cubic ZrIrCuAl (space group P-43m) by PET-OMat-S (machine-learned potential) -> bulk modulus 148 GPa
tetragonal CaRuO₄ (space group I4₁/amd), (001) in-plane biaxial strain of -1% by HSE06 -> net moment 0.0 μB/atom